DFT results

Q: What does MACE-MPA-0 (machine-learned potential) give for Sr<sub>3</sub>BeN<sub>2</sub>O (P4/mmm) (remark: without LO-TO splitting)?
A: The highest optical phonon frequency at Γ is 1218 cm^-1.

Q: What does HSE06 give for the (11-20) surface of Zr<sub>3</sub>C<sub>2</sub> (R-3m) (d<sub>slab</sub> = 8.3 Å)?
A: The work function Φ is 2.94 eV.

Task: estimate the r2SCAN result for V<sub>5</sub>Cr (Cmmm).
Answer: unit-cell parameter a 4.050 Å, length of lattice vector b 12.89 Å and cell parameter along the c axis 2.965 Å

Task: estimate the r2SCAN result for an iron-for-silicon substitution in Sc<sub>5</sub>Si<sub>3</sub> (P6<sub>3</sub>/mcm) (substitution level 1/12).
Answer: substitution energy E<sub>sub</sub> 3.12 eV

Q: What does rVV10 give for an arsenic-for-sulfur substitution in LaSAt (R-3m) (substitution level 1/8)?
A: The substitution energy E<sub>sub</sub> is 3.33 eV.

Task: estimate the MS-B86bl result for a neutral indium vacancy (9-fold site) in Sr<sub>2</sub>In (P31m) (27-atom cell, Sr-rich growth conditions) (remark: doubtful: it includes the strain energy of another functional's geometry).
Answer: ΔE<sub>f</sub> 0.23 eV

Q: What does M05 give for an iron-for-copper substitution in Cu<sub>2</sub>CdSiS<sub>4</sub> (Pmn2<sub>1</sub>) (substitution level 1/8)?
A: The computed gap between the highest occupied and lowest unoccupied levels is 1.690 eV, the net spin magnetic moment per cell is 3 μ_B and the maximum spin magnetic moment on a single atom is 2.822 μ_B.

Q: What does HSE12s give for the (100) surface of tetragonal double perovskite Sr<sub>2</sub>ZnWO<sub>6</sub> (d<sub>slab</sub> = 11.1 Å)?
A: The computed energy gap is 4.18 eV.

Q: What does r2SCAN give for V<sub>2</sub>Al<sub>3</sub> (P4/m)?
A: The average DOS within approximately ±0.4 eV of the Fermi level is 0.633 states/eV per atom.

Q: What does HSE06 give for the (100) surface of VRh (Cmmm) (d<sub>slab</sub> = 8.6 Å)?
A: The computed energy gap is 0.00 eV.

Task: estimate the r2SCAN+rVV10 result for a two-dimensional structure of CrPd<sub>2</sub>O<sub>6</sub> (C2/m) (3 ML).
Answer: mean NN distance 1.958 Å, thickness d from the bottommost to the topmost atom 10.65 Å and average interlayer spacing 4.331 Å

Q: What does HSEsol give for the (100) surface of Fe8Co2Si (C2/m) (13.7 Å film)?
A: The net magnetic moment μ is 2.44 μB/atom.

Q: What does PBEsol give for a neutral rhodium vacancy in YRhGa (Pnma) (24-atom supercell)?
A: The average DOS within approximately ±0.4 eV of the Fermi level is 0.576 states/eV per atom.

Task: estimate the PBEsol result for the (10-11) surface of Co<sub>2</sub>ZnSn<sub>4</sub> (R-3m) (d<sub>slab</sub> = 7.2 Å).
Answer: γ<sub>surf</sub> 0.99 J/m^2

Q: What does HSE06 give for the (100) surface of Li<sub>2</sub>EuGeS<sub>4</sub> (I-42m) (d<sub>slab</sub> = 9.7 Å)?
A: The conduction band minimum below the vacuum level is 3.97 eV.

Task: estimate the HSE06 result for Mg<sub>5</sub>PtZn<sub>4</sub> (P4/mmm) (remark: doubtful).
Answer: average DOS within approximately ±0.4 eV of the Fermi level 0.234 states/eV per atom

Task: estimate the PBEsol result for the neutral francium self-interstitial in Fr<sub>2</sub>WF<sub>6</sub> (Fm-3m) (36-atom supercell, elemental reference states).
Answer: ΔE<sub>f</sub> 0.44 eV

Q: What does r2SCAN give for the (001) surface of Mo2Pd3 (I4/mmm) (9.9 Å film)?
A: The γ<sub>surf</sub> is 1.48 J/m^2.

Q: What does r2SCAN give for a neutral Al vacancy in AuCuAl (Ama2) (36-atom cell)?
A: The average DOS within approximately ±0.4 eV of the Fermi level is 0.275 states/eV per atom.

Q: What does r2SCAN give for a neutral Mg-on-In antisite (6-fold site) in MgCdIn4O8 (R3m) (28-atom cell, from the pure elements)?
A: The ΔE<sub>f</sub> is -0.34 eV.

Task: estimate the BEEF-vdW result for a silicon-for-carbon substitution in MgLa<sub>2</sub>CoC (P4/mmm) (substitution level 1/6) (remark: doubtful: it includes the strain energy of another functional's geometry).
Answer: substitution energy E<sub>sub</sub> 0.17 eV

Task: estimate the MACE-MPA-0 (machine-learned potential) result for ZrHgS<sub>2</sub> (C2/c) (remark: doubtful).
Answer: bulk modulus B 28 GPa

Task: estimate the r2SCAN result for CoNi<sub>5</sub> (Cmmm).
Answer: E<sub>form</sub> 0.00 eV/atom

Q: What does r2SCAN give for a scandium-for-germanium substitution in CuAl2-type FeGe<sub>2</sub> (substitution level 1/16)?
A: The unit-cell parameter a is 5.956 Å, the cell parameter along the c axis is 4.932 Å, the average of the 15 shortest interatomic distances from the doping site is 2.925 Å and the change in cell volume per atom is 1.562 %.

Q: What does r2SCAN give for a neutral P vacancy (next to 3 Mo and 3 Ta) in Ta2WMoP4 (P-6m2) (32-atom cell, from the pure elements)?
A: The ΔE<sub>f</sub> is 3.84 eV.

Q: What does PBEsol give for Sr<sub>2</sub>YCu<sub>3</sub>O<sub>6</sub> (P4/mmm)?
A: The C<sub>33</sub> is 178.0 GPa, the C<sub>44</sub> is 21.69 GPa, the ν<sub>VRH</sub> is 0.329, the longitudinal wave velocity of the polycrystalline aggregate is 5.655 km s⁻¹, the polycrystalline shear wave velocity is 2.855 km s⁻¹ and the elastic-constant Debye temperature T<sub>D</sub> is 400.3 K.

Task: estimate the LAK result for an iron-for-vanadium substitution (10-fold site) in SrV<sub>3</sub>O<sub>7</sub> (Pmmn) (x_Fe = 16.7%).
Answer: net spin magnetic moment per cell 9 μ_B and maximum spin magnetic moment on a single atom 3.950 μ_B

Task: estimate the optB88-vdW result for 1T-NbS<sub>2</sub>.
Answer: average DOS within approximately ±0.4 eV of the Fermi level 0.538 states/eV per atom

Q: What does optB88-vdW give for an antimony-for-zirconium substitution in cubic ZrC (substitution level 1/16)?
A: The average DOS within approximately ±0.4 eV of the Fermi level is 0.204 states/eV per atom.

Q: What does HSE06 give for a neutral molybdenum vacancy in MoCuAl<sub>4</sub> (I4/mmm) (24-atom supercell, elemental reference states) (remark: doubtful: it includes the strain energy of another functional's geometry)?
A: The ΔE<sub>f</sub> is 4.19 eV.

Task: estimate the PET-OMat-S (machine-learned potential) result for the neutral gallium self-interstitial in GaBP<sub>2</sub> (Pm) (24-atom supercell, elemental reference states).
Answer: ΔE<sub>f</sub> 3.98 eV

Task: estimate the SevenNet-l3i5+D3(BJ) (machine-learned potential) result for SnGeSe<sub>2</sub>S<sub>2</sub> (P1).
Answer: bulk modulus B 13 GPa